DFT results

formula & space group & method & average plasma frequency ωp [eV] \\
\hline
ScB & R-3m & r²SCAN, from the Fermi surface & 4.01 \\
La2Au2Cd & P4/mbm & r²SCAN+rVV10, from the Fermi surface & 3.88 \\
Sc5Ge3 & P63/mcm & r²SCAN, from the Fermi surface & 1.69 \\
ScTiCo6 & Fm-3m & r²SCAN, from the Fermi surface & 3.56 \\
Pd3Tl2Bi & P6/mmm & r²SCAN+rVV10, from the Fermi surface & 5.44 \\
Sc4Sn3 & I-43d & r²SCAN, from the Fermi surface & 0.70 \\
BiWO3 & Pm-3m & r²SCAN, from the Fermi surface & 4.76 \\
Ti3NiN & I4/mcm & r²SCAN+rVV10, from the Fermi surface & 2.52 \\
LuNiGe3 & Cmmm & r²SCAN, from the Fermi surface & 4.28 \\
LuCo3B2 & P6/mmm & r²SCAN+rVV10, from the Fermi surface & 3.52 \\
PtPb4 & P4/nbm & r²SCAN+rVV10, from the Fermi surface & 4.87 \\
LaRuH4 & Cmcm & r²SCAN+rVV10, from the Fermi surface & 3.28 \\
La3Si3F2 & Cmcm & r²SCAN+rVV10, from the Fermi surface & 1.92 \\
PdBe12 & I4/mmm & r²SCAN, from the Fermi surface & 3.98 \\
Sr4InGe3 & Pmm2 & r²SCAN, from the Fermi surface & 2.28 \\
MgHfH4 & R-3m & r²SCAN, from the Fermi surface & 4.47 \\